r2SCAN run on BaPdSn2Ge (space group I4mm, no. 107) finished: zz component of the Ba electric-field-gradient tensor in its principal axis system = 3.15 ×10²¹ V/m², η of the EFG at Ba = 0.00, Ba quadrupolar coupling constant CQ (absolute value) = 18.0 MHz, Ba NQR frequency ν_NQR (highest line) = 8.98 MHz, zz component of the Pd electric-field-gradient tensor in its principal axis system = -2.64 ×10²¹ V/m², η of the EFG at Pd = 0.00
r2SCAN run on Y2IrCu2 (space group C2/m) finished: CIELAB lightness L* = 78, CIELAB a* = 3, CIE 1976 b* coordinate = 0.00, chroma C* = 3